At the r2SCAN meta-GGA level, Ni2SbTe (space group P-6m2) shows an absorptive part of the interband relative permittivity at 0.5 eV of 109, an absorptive part of the interband relative permittivity at 0.75 eV of 64, an absorptive part of the interband relative permittivity at 1 eV of 38, an absorptive part of the interband relative permittivity at 1.25 eV of 29, an absorptive part of the interband relative permittivity at 1.5 eV of 21 and an absorptive part of the interband relative permittivity at 2 eV of 14. According to r2SCAN meta-GGA, the Mg-Pt-Ga compound Mg4Pt5Ga (space group P4/mmm) has an absorptive part of the interband relative permittivity at 0.5 eV of 99, an absorptive part of the interband relative permittivity at 0.75 eV of 37, an absorptive part of the interband relative permittivity at 1 eV of 21, an absorptive part of the interband relative permittivity at 1.25 eV of 19, an absorptive part of the interband relative permittivity at 1.5 eV of 19 and an absorptive part of the interband relative permittivity at 2 eV of 15. At the r2SCAN meta-GGA level, lutetium iron boride (LuFe4B) (space group P6/mmm) shows a volume of 12.7 A^3/atom. At the r2SCAN + spin-orbit coupling level, Rb6SbO5Cl (space group F-43m) shows a valence-band spin splitting of 0.00 meV and a SOC-induced conduction-band spin splitting of 0.00 meV. According to r2SCAN meta-GGA, the W-Mo-Cr compound W3Mo2Cr (space group Cmmm) has a magnetization M of 0.03 μ_B/atom. At the r2SCAN meta-GGA level, Sc2AsSe (space group P4/mmm) (remark: metallic, and in good metals electrons carry most of the heat) shows a κ_e (Wiedemann–Franz, 300 K) of 36 W/(m·K), a B/G of 1.51, a longitudinal elastic wave velocity (v_l) of 5.89 km s⁻¹, a transverse sound velocity of 3.49 km s⁻¹, a v_m of 3.87 km s⁻¹, a Debye temperature (Θ_D) of 422 K and a minimum lattice thermal conductivity of 0.96 W/(m·K). At the r2SCAN meta-GGA level, the In-Ga compound In2Ga3 (space group R-3m) shows a Bader partial charge averaged over In sites of 0.06 e and a Bader partial charge averaged over Ga sites of -0.04 e. According to r2SCAN meta-GGA, Ca2UO5 (space group P21/c) has a bulk modulus K of 100 GPa. At the r2SCAN meta-GGA level, V2Ni9Ga (space group P4/mmm) shows an absorptive part of the interband relative permittivity at 3 eV of 17 and an absorptive part of the interband relative permittivity at 5 eV of 6.5. At the r2SCAN meta-GGA level, Ba4ONF2 (space group P2/m) shows a formation enthalpy of -2.41 eV atom⁻¹. At the r2SCAN shifted to the HSE06 gap level, LiLu(CN2)2 (space group Pbcn) shows a long-wavelength refractive index of 1.95, an ion-clamped dielectric constant of 3.81, a refractive index at 589 nm of 2.00, a zero-frequency electronic birefringence Δn(0) of 0.658, a birefringence Δn at 589 nm of 0.715 and an Abbe number of 29. According to r2SCAN meta-GGA, LaRhCN (space group P4/nmm) has an ε_1 at 633 nm of 6.0 and an optical dielectric constant (imaginary part, 633 nm) of 7.1. At the r2SCAN+rVV10 level, rubidium plutonium zirconium sulfide (Rb2Pu2ZrS6) (space group C2/m) shows a magnitude of e²qQ/h at the Zr site of 4.42 MHz and a frequency of the uppermost Zr NQR line of 1.32 MHz. At the r2SCAN+rVV10 level, yttrium silver neptunium sulfide (YAgNpS4) (space group Imma) shows a volume of 25.1 A^3/atom. At the r2SCAN+rVV10 shifted to the HSE06 gap level, Dy(OH)2Br (space group P21/m) shows a long-wavelength refractive index of 1.89, an ion-clamped dielectric constant of 3.59, a refractive index at 589 nm of 1.92, a zero-frequency electronic birefringence Δn(0) of 0.083, a birefringence Δn at 589 nm of 0.087 and an Abbe number of 43. According to r2SCAN+rVV10 shifted to the HSE06 gap, K3CeP2S8 (space group P21/c) has a direct absorption edge (α = 1 μm⁻¹) of 4.22 eV, a calculated absorption threshold measured from the band-gap energy of 0.77 eV, a direct absorption edge (α = 10 μm⁻¹) of 5.67 eV, an α at 589 nm (direct transitions only) of 0.00 per μm and a limiting efficiency of a 0.5-micrometre-thick solar cell based on the direct absorption spectrum of 0.2 %. At the r2SCAN meta-GGA level, hafnium titanium iron arsenide (HfTi2Fe4As4) (space group Pm) shows a total DOS at the Fermi energy calculated with SOC of 0.40 per eV per atom. According to r2SCAN+rVV10, CuI2Cl (space group P21/m) has an electric field gradient V_zz at Cu of -4.98 ×10²¹ V/m², a Cu quadrupolar asymmetry parameter η_Q of 0.15, a magnitude of e²qQ/h at the Cu site of 26.5 MHz, a frequency of the uppermost Cu NQR line of 13.3 MHz, an electric field gradient V_zz at I of 114 ×10²¹ V/m² and an I quadrupolar asymmetry parameter η_Q of 0.39. At the r2SCAN meta-GGA level, W3BC (space group Cmcm) shows a (ρλ)_max (worst transport axis) of 17.3 ×10⁻¹⁶ Ω m². According to r2SCAN meta-GGA, the Rh-Ir-Ga compound Rh2IrGa3 (space group P4/mmm) has a formation enthalpy of -0.63 eV atom⁻¹. At the r2SCAN shifted to the HSE06 gap + spin-orbit coupling level, BiSbSe3 (space group Pnma) shows a long-wavelength refractive index of 3.99, an ion-clamped dielectric constant of 15.9, a refractive index at 589 nm of 4.77, a zero-frequency electronic birefringence Δn(0) of 0.398, a birefringence Δn at 589 nm of 0.546 and a direct absorption edge (α = 1 μm⁻¹) of 1.05 eV. According to r2SCAN+U, nickel metaborate (NiB2O4) (space group I-42d) has a per-atom electron population of the occupied Ni(3d) states of 8.2, a band center ε_3d − E_VBM of occupied Ni states of -3.36 eV, a per-atom electron population of the occupied B(2p) states of 1.1, a band center ε_2p − E_VBM of occupied B states of -6.15 eV, a per-atom electron population of the occupied O(2p) states of 5.0 and a band center ε_2p − E_VBM of occupied O states of -3.90 eV. At the r2SCAN+rVV10 level, Ca2P2S6 (space group R-3) shows a 11 component of the elastic stiffness tensor in Voigt notation of 76.2 GPa, a 12 component of the elastic stiffness tensor in Voigt notation of 25.0 GPa, a 13 component of the elastic stiffness tensor in Voigt notation of 8.0 GPa, a 33 component of the elastic stiffness tensor in Voigt notation of 25.5 GPa, a 44 component of the elastic stiffness tensor in Voigt notation of 8.3 GPa and a 14 component of the elastic stiffness tensor in Voigt notation of -0.1 GPa. At the HSE06 hybrid DFT level, Ba2Mg(OH)6 (space group P21/c) shows a calculated minimum direct energy gap of 6.48 eV and a calculated E_gap with SO coupling of 6.47 eV.